Crystal  Space group  Case  Theory  Result
cubic Sn2SiN4  Fd-3m  -  MACE-MPA-0 (machine-learned potential)  lowest zone-center optical phonon frequency (negative if imaginary) 90.01 cm⁻¹
hexagonal zirconium mononitride  P63/mmc  -  PBE  lowest zone-center optical phonon frequency (negative if imaginary) 172.0 cm⁻¹
cubic LiMg2Pt  Fm-3m  (111) in-plane biaxial strain of -1%  PET-OMAD-S (machine-learned potential)  lowest zone-center optical phonon frequency (negative if imaginary) 155.9 cm⁻¹
tetragonal SnSi2  I-4m2  -  PBEsol  lowest zone-center optical phonon frequency (negative if imaginary) 60.81 cm⁻¹
ScIn2GaO6  R3  -  PBE  lowest zone-center optical phonon frequency (negative if imaginary) 129.7 cm⁻¹
trigonal ordered Sc0.25In0.25Al0.5N  P3m1  -  PBE  lowest zone-center optical phonon frequency (negative if imaginary) 84.02 cm⁻¹; average high-frequency dielectric constant 5.942; directionally averaged long-wavelength refractive index 2.438
orthorhombic tridymite (silicon dioxide)  C2221  ε_biax = +2% in the (001) plane, all other strains zero  PBE  lowest zone-center optical phonon frequency (negative if imaginary) 41.27 cm⁻¹
tetragonal ordered Si0.5Ge0.5  I-4m2  (001) in-plane biaxial strain of -1.6%  Tersoff (force field)  lowest zone-center optical phonon frequency (negative if imaginary) 146.5 cm⁻¹